Computed values

Sn2Mg2Sr in P4/nmm, Sr_{i}^× center, vs. pure elements, 30 atoms/cell / SG4 (remark: doubtful: it includes the strain energy of another functional's geometry) / formation energy E_f: 1.61 eV
TiNbFe4 in F-43m, neutral Nb-on-Ti antisite, 24-atom cell, from the pure elements / PBEsol / formation energy E_f: 0.44 eV
SnIn2Ag8 in P-1, Sn_{In}^× center, vs. pure elements, 33 atoms/cell / r2SCAN+SOC (remark: doubtful: it includes the strain energy of another functional's geometry) / formation energy E_f: 0.39 eV
AuRhHf4 in P4/mmm, Hf_{Rh}^× center, vs. pure elements, 24 atoms/cell / r2SCAN / formation energy E_f: 3.85 eV
Y3ZnGa3Ge2 in P31m, neutral O interstitial, 27-atom cell, from the pure elements / HSE06 (remark: doubtful: it includes the strain energy of another functional's geometry) / formation energy E_f: -2.87 eV
Ti3TaC4 in Pm-3m, C_{i}^× center, vs. pure elements, 32 atoms/cell / WC (remark: doubtful: it includes the strain energy of another functional's geometry) / formation energy E_f: 3.61 eV
Ga2AgNaS4 in I-4, V_{Ga}^× center (site 1 of 2), vs. pure elements, 32 atoms/cell / r2SCAN / formation energy E_f: 5.76 eV
ZrPdGe in P21/m, neutral Pd-on-Zr antisite (next to 5 Ge, 6 Pd and 4 Zr), 36-atom cell, from the pure elements / optB88-vdW (remark: doubtful: it includes the strain energy of another functional's geometry) / formation energy E_f: 1.86 eV
GaPtMg2O6 in R3, V_{Mg}^× center (site 1 of 2), vs. pure elements, 40 atoms/cell / MACE-MPA-0 (machine-learned potential) / formation energy E_f: 7.61 eV
BaSi6 in Cmcm, B_{i}^× center, 28-atom cell, Si-rich growth conditions / r2SCAN+SOC / formation energy E_f: 1.67 eV
AgLaCaSe3 in Cmcm, Se_{Ag}^× center, vs. pure elements, 36 atoms/cell / PET-OMat-S (machine-learned potential) (remark: doubtful: the cell's symmetry or starting geometry may have kept it from a lower structure) / formation energy E_f: 1.11 eV
TiZr2HfS8, V_{S}^× center (site 8 of 8) in a sheet, vs. pure elements, 36 atoms/cell / r2SCAN+D3(BJ) (remark: doubtful: it includes the strain energy of another functional's geometry) / formation energy E_f: 3.04 eV